First-principles data

hexagonal Ca-Pt-Zn compound CaPtZn (space group P6₃/mmc); r2SCAN; PDOS(EF) of calcium 3d orbitals per eV per atom of Ca: 0.26; PDOS(EF) of platinum 5d orbitals per eV per atom of Pt: 0.15; PDOS(EF) of zinc 3d orbitals per eV per atom of Zn: 0.008
Zr2AuGa2 (space group P4/mbm); r2SCAN; average atomic basin volume of zirconium from Bader analysis: 15.7 Å³; average atomic basin volume of gold from Bader analysis: 25.4 Å³; average atomic basin volume of gallium from Bader analysis: 17.6 Å³
Ca5In4Ga (space group P4/mmm); r2SCAN; unscreened free-electron (Drude) plasma energy: 6.10 eV; minimum unscreened plasma energy over polarizations: 6.04 eV; ħω of the lowest plasmon: 10.91 eV; Q_LSP (−ε′/ε″) at 633 nm: 1.0; solar energy absorption of an opaque layer: 32 %; VLT (10 nm film): 40 %
BaSc2F8 (space group C2/m); r2SCAN; shear elastic modulus: 41.3 GPa; modulus of elasticity: 110 GPa; negative ratio of transverse to axial strain: 0.33; mass density: 4.65 g/cm^3; bulk modulus (K): 108 GPa; universal elastic anisotropy index: 2.6
triclinic sodium tin oxide Na₄SnO₄ (space group P1̄); r2SCAN; calculated volume deformation potential of the minimum direct band gap: -1.28 eV; bulk modulus (K): 53.6 GPa
trigonal titanium niobium tin carbide TiNbSnC (space group P3̄m1); r2SCAN; Nb NQCC (absolute value): 17.5 MHz; highest zero-field quadrupole resonance frequency of the Nb nuclei: 2.92 MHz; electric field gradient (EFG) Vzz at tin nuclei: -27.7 ×10²¹ V/m²; Sn quadrupolar asymmetry parameter ηQ: 0.00
hexagonal scandium nickel copper boride ScNi₃CuB (space group P6/mmm); r2SCAN; NN Ni–B separation: 1.98 angstrom; NN Ni–Cu separation: 2.45 angstrom; NN Sc–Ni separation: 2.81 angstrom; NN Sc–Cu separation: 2.82 angstrom
CsMnPO3F3 (space group P21); r2SCAN+U; shear elastic modulus: 19.2 GPa; modulus of elasticity: 48.4 GPa; negative ratio of transverse to axial strain: 0.26; mass density: 3.77 g/cm^3; bulk modulus (K): 31.7 GPa; universal elastic anisotropy index: 0.56
orthorhombic Ba-Ir-Zn compound BaIrZn₃ (space group Imma); r2SCAN; atomic volume: 22.5 A^3/atom
YTiNbO6 (space group P21/c); r2SCAN; conduction-band effective mass 13° off the bc-plane normal: 2.6 m_0; electron effective mass along a direction 13° from [001]: 6.4 m_0
triclinic calcium silver fluoride CaAgF₆ (space group P1̄); HSE06; calculated bandgap: 2.20 eV
BaAg2GeSe2S2 (space group C2); r2SCAN+rVV10; VB1–VB2 splitting: 1.61 eV
FeNi8Pd3 (space group Pm); r2SCAN; atomic volume: 11.9 A^3/atom
triclinic CuAs₂F₁₂ (space group P1̄); r2SCAN+rVV10; ratio of bulk to shear moduli (K/G): 1.70; longitudinal acoustic velocity: 3.50 km/s; transverse speed of sound: 2.01 km/s; mean sound velocity vm: 2.23 km/s; Debye characteristic temperature: 292 K; minimum lattice thermal conductivity: 0.81 W m⁻¹ K⁻¹
tetragonal titanium iridium boride Ti₂Ir₆B (space group P4/mmm); r2SCAN; ΔEf: -0.66 eV/atom
Fe6GaGe (space group P4/mmm); r2SCAN; bandwidth of hyperbolic dispersion: 0.00 eV; mean interband ε″ (800–2500 nm): 39
triclinic C₇H₆AgF₃N₂O₂ (space group P1̄); r2SCAN+rVV10; ratio of bulk to shear moduli (K/G): 2.73; longitudinal acoustic velocity: 3.53 km/s; transverse speed of sound: 1.75 km/s; mean sound velocity vm: 1.96 km/s; Debye characteristic temperature: 270 K; minimum lattice thermal conductivity: 0.83 W m⁻¹ K⁻¹
Sc5AgIn6 (space group Immm); r2SCAN; shear elastic modulus: 37.6 GPa; modulus of elasticity: 95.9 GPa; negative ratio of transverse to axial strain: 0.28; mass density: 6.43 g/cm^3; bulk modulus (K): 71.2 GPa; universal elastic anisotropy index: 0.36
CsRb2NpO5 (space group Immm); r2SCAN; calculated lowest direct energy gap with spin–orbit effects: 0.99 eV
Ta2MoSi2 (space group P4/mbm); r2SCAN; density of electronic states at εF: 0.51 per eV per atom
orthorhombic Sc-Pt-Cu-Zn compound Sc₂Pt₂CuZn (space group Ibam); r2SCAN; Im ε_inter at ħω = 3 eV: 13; Im ε_inter at ħω = 5 eV: 8.6
orthorhombic yttrium germanide Y₂Ge (space group Cmcm); r2SCAN; Im ε_inter at ħω = 3 eV: 11; Im ε_inter at ħω = 5 eV: 8.4
hexagonal NpLa₃O₆Cl₃ (space group P6₃/m); r2SCAN; effective mass of electrons: 4.20 m_0
monoclinic cesium rubidium chloride Cs₅RbCl₆ (space group C2/m); HSE06; calculated smallest direct gap: 6.25 eV; calculated band-gap energy (incl. SOC): 6.19 eV